MEAM (force field) gives tetragonal Co₃Fe₂Ni₅ (space group P4/mmm, tetragonal) a cell volume per atom of 11.3 Å3/atom.
DFT-LDA gives rhombohedral RbCd₄P₃ (space group R-3m, rhombohedral) a calculated band gap E_g of 0.00 eV.
WC predicts that a sheet of NbSe2 has an electronic DOS in a window of about ±0.2 eV centered on the Fermi energy of 0.910 states/eV per atom.
DFT (PBEsol) gives rhombohedral HfNbO₄ (space group R-3m, rhombohedral) an electronic DOS in a window of about ±0.2 eV centered on the Fermi energy of 0.985 states/eV per atom.
WC predicts that orthorhombic TaAl (space group Cmmm, orthorhombic) has an electronic DOS in a window of about ±0.2 eV centered on the Fermi energy of 0.368 states/eV per atom.
SCAN gives orthorhombic CrSbO₄ (chromium antimonate) (space group Cmcm, orthorhombic) (remark: not the ground state; doubtful: it includes the strain energy of another functional's geometry) a ΔE_f of -1.76 eV atom⁻¹.
DFT (PBE) gives TiSnO4 (space group Pnc2) (-1.6% uniaxial strain along [010]) a lowest optical phonon frequency at Γ (imaginary shown as negative) of 144.9 cm^-1, a relative permittivity ε_r (electronic contribution, averaged over directions) of 5.571 and a direction-averaged n(0) of 2.360.
DFT-LDA gives tetragonal Ti₂Fe₄SnC (space group P4/mmm, tetragonal) (at 10 gigapascals) a N(E_F) of 0.219 states/eV per atom.
SevenNet-l3i5 (machine-learned potential) gives orthorhombic Ga₂AlAs₃ (space group Imm2, orthorhombic) ((001) in-plane biaxial strain of +2%) a cell volume per atom of 24.2 Å3/atom.
DFT (PBEsol) gives rhombohedral Ba₂PCl (space group R-3m, rhombohedral) ([11-20] axis strained uniaxially by -0.8%) a strain energy of 0.334 meV atom⁻¹ and a σ_uniaxial (tensile > 0) of -0.360 GPa.
MACE-MPA-0 (machine-learned potential) gives rhombohedral BiRuFe₂O₆ (space group R3, rhombohedral) ((0001) in-plane biaxial strain of +1%) a cell volume per atom of 12.4 Å3/atom.
GFN1-xTB (tight binding) gives WMo2ReS8 (space group P-6m2) (+3% uniaxial strain along [11-20]) an electronic DOS in a window of about ±0.4 eV centered on the Fermi energy of 0.203 states/eV per atom, a strain energy of 5.589 meV atom⁻¹ and a σ_uniaxial (tensile > 0) of 3.428 GPa.
PW91 predicts that pyrite-type palladium diselenide has an electronic DOS in a window of about ±0.4 eV centered on the Fermi energy of 0.566 states/eV per atom.
DFT (PBEsol) predicts that tetragonal ordered In₀.₂₅Ga₀.₇₅N (space group P-4m2, tetragonal) ((001) in-plane biaxial strain of +1.2%) has a perpendicular strain ε_⊥ along the (001) normal of -1.382 %.
PET-OMat-S (machine-learned potential) predicts that MnP-type nickel monosilicide (space group Pnma, orthorhombic) ((001) in-plane biaxial strain of -3%) has a strain energy of 19.00 meV atom⁻¹ and a mean in-plane normal stress in the tension-positive convention of -8.486 GPa.
RPBE predicts that a 2D form of SnHfS₂Se₂ has a calculated band gap E_g of 0.00 eV.
AM05 predicts that orthorhombic Hf₂AlB₂ (space group Cmmm, orthorhombic) (remark: doubtful: it includes the strain energy of another functional's geometry) has a ΔE_f of -0.76 eV atom⁻¹.
DFT (PBE) gives Al2PAs (space group R3m) a lowest optical phonon frequency at Γ (imaginary shown as negative) of 90.29 cm^-1, a relative permittivity ε_r (electronic contribution, averaged over directions) of 8.788, a direction-averaged n(0) of 2.964 and a birefringence n_∥ − n_⊥ relative to the optic axis of 0.000.
r2SCAN meta-GGA predicts that MnNi2Zn (space group Pmmm) has a net spin moment of 1.18 μ_B/atom.
BLYP gives tetragonal LaOF (space group P4/nmm) a total energy with respect to the R-3m structure of -4.71 meV atom⁻¹.
r2SCAN meta-GGA predicts that HfMoN2 (space group P3m1) has an electronic DOS in a window of about ±0.2 eV centered on the Fermi energy of 0.478 states/eV per atom.
HSE06 hybrid DFT gives monoclinic Na₅MnO₅ (space group C2/c, monoclinic) (magnetic ordering: ferromagnetic) a largest on-site spin moment of 2.160 μB.
DFT (PBE) predicts that TiN (space group Fm-3m) (on the lattice of ZrN) has an electronic DOS in a window of about ±0.2 eV centered on the Fermi energy of 0.570 states/eV per atom and an average electron speed at the Fermi level of 5.584 10⁵ m/s.
DFT (PBEsol) predicts that monoclinic In₄HfZrSi₂O₁₄ (space group Cm, monoclinic) has an orientationally averaged effective hole mass (harmonic average) of 2.578 mₑ.